Task: estimate the r2SCAN result for a Ga atom (bonded to 4 O; 3.51 Å from the defect) at an O vacancy (charge 0; the missing O was bonded to 2 In and 1 Zn; nearest metals In at 1.8 Å, In at 1.9 Å, Zn at 2.0 Å, Ga at 3.0 Å and Zn at 3.4 Å) in amorphous InGaZnO4 cooled from the melt at 3 K/ps (remark: not checked against measurements; a learned potential made the glass; with the core hole its sign may differ).
Answer: Ga 1s XPS binding energy shift (initial-state approximation) referenced to the mean of all Ga sites in the defect-free film 0.38 eV and initial-state contribution to the Ga 1s binding energy shift, referenced to the same atom with no defect present 0.38 eV